Calculated properties

Compound & Space group & Case & Theory & Remark & Quadrupole coupling constant C$_{Q}$(²⁷Al) [MHz] & Spin-up minus spin-down electron count in the atom's Voronoi cell [electrons] \\
\hline
α-Al$_{2}$O$_{3}$ & - & As-on-O substitution (As$_{O}$), charge 0, spin 1/2, about C2 symmetry, nucleus: Al with 5 O at 1.78 to 2.18 Å, 2.28 Å from the atom with the most spin, mean of 2 alike & PBEsol on HSE06 geometries & - & -12.6 & 0.045 \\
wurtzite AlN & P63mc & P on Al's site, charge +1, spin 1/2, about Cs symmetry, nucleus: Al with 4 N at 1.86 to 1.93 Å, 3.15 Å from the atom with the most spin, mean of 2 alike & PBEsol on HSE06 geometries & this charge is never the stable one & 5.44 & 0.017 \\